{"compound": "Ba6InGaO10", "space_group": "I-42m", "method": "MACE-MPA-0 (machine-learned potential)", "remark": "doubtful: the cell and its end members may not have kept one structure", "formation energy referenced to the I4/mcm phases of Ba3GaO5 and Ba3InO5 [meV atom⁻¹]": 5.853}